First-principles data

| formula | space group | case | functional | remark | result |
|---|---|---|---|---|---|
| alpha-quartz SiO2 | P3221 | Hf on Si's site next to Mg on Si's site, charge -1, spin 1/2, about C1 symmetry, nucleus: Si with 4 O at 1.58 to 1.62 Å, 4.99 Å from the atom with the most spin | r2SCAN on HSE06 geometries | HSE06, which gave the structure, may spread the hole too far | spin-up minus spin-down electron count in the atom's Voronoi cell 0.000 electrons |
| Al–P bond cleavage in Al(OH)2(H2O)-PH2 (a cluster model of AlP) by HF in aqueous solution | - | 3 further explicit waters, etchant at 1 mol/L, a path on which the metal first binds the new group | DLPNO-CCSD(T)/CBS//B3LYP-D4 plus ωB97M-V/SMD solvation | this method missed its lab check; includes the metal's uptake of water; the metal may hold too few waters | Gibbs free energy of the reactant complex relative to the separated reactants at 25 °C -11.6 kJ mol⁻¹; ΔG_TS1 vs. isolated reactants (Al–F bond making plus 3 H transfers, T = 25 °C) 23.3 kJ mol⁻¹; ΔG(INT1) at 25 °C relative to separated reactants (scissile bond intact, incoming non-water ligand coordinated to the metal) -51.9 kJ mol⁻¹; TS2 free energy referenced to the free reactants (H-transfer step, T = 25 °C) -4.0 kJ mol⁻¹; G(INT2) − G(separated reactants) at 25 °C (bond intact, new non-aqua ligand on the metal) -101.1 kJ mol⁻¹; Gibbs free energy of the product complex relative to the separated reactants at 25 °C -124.3 kJ mol⁻¹ |